{"formula": "VWRhNi", "sg": "Pmmm", "xc": "PBEsol", "S-wave velocity of the polycrystalline material [km/s]": 3.137, "Debye temperature from elastic wave velocities [K]": 443.9}
{"formula": "CsCl-type H₄NF", "xc": "r²SCANh", "calculated energy band gap [eV]": 8.41}